DFT results

polar o-Hf0.5Zr0.5O2 co-doped with cation-site La (6.25%) and anion-site H (3.12%), zero pressure, one Hf15Zr15La2O62H2 SQS by r2SCAN+rVV10 → mean La charge state from Bader partitioning, positive for electron loss 2.12 e, mean Hf charge state from Bader partitioning, positive for electron loss 2.72 e, mean Zr charge state from Bader partitioning, positive for electron loss 2.68 e, mean O charge state from Bader partitioning, positive for electron loss -1.36 e, mean H charge state from Bader partitioning, positive for electron loss -0.63 e